formula & symmetry & case & functional & remark & ⁶⁹Ga isotropic hyperfine coupling [MHz] & ⁶⁹Ga anisotropic hyperfine parameter b (A∥ = a + 2b) [MHz] \\
\hline
gallium(III) nitride & - & gallium vacancy defect next to iron substituting for gallium (Vac_Ga–Fe_Ga), charge -3, spin 5/2, about C1 symmetry, nucleus: Ga with 4 N at 1.92 to 1.96 Å, 3.2 Å from the atom with the most spin, the lower in isotropic coupling's size of 2 such & HSE06 & the isotropic part lacks core polarization & 6.11 & 0.86 \\
β-gallia & #12 & fluorine substituting for oxygen next to carbon substituting for oxygen (F_O–C_O), charge 0, spin 1/2, on the O site with 3 Ga at a mean 1.91 Å and the O site with 3 Ga at a mean 1.87 Å, about C1 symmetry, nucleus: Ga with 1 C at 1.87 Å and 3 O at 1.87 to 1.90 Å, 1.87 Å from the atom with the most spin & HSE06 & this charge is never the stable one; the isotropic part lacks core polarization & -185 & 6.71 \\
IGZO & #10 & vanadium substituting for gallium, Ga and Zn ordered in rows, charge +1, spin 1/2, about Cs symmetry, nucleus: Ga with 4 O at 1.85 to 1.87 Å, 3.23 Å from the atom with the most spin & HSE06 & the isotropic part lacks core polarization & 1.78 & 0.48 \\